Simulation summary

Formula; Symmetry; System; Functional; Result
Ta2CN; P-6m2; -; r²SCAN; "lattice parameter a 2.990 Å; cell length c 11.48 Å; crystallographic density Dx 14.50 g/cm3; mean distance to the closest neighbouring atom 2.222 Å; separation of the closest pair of atoms 2.213 Å"
VMoNbS6; Cm; sheet, 2 layers; optB88-vdW; computed band gap 0.00 eV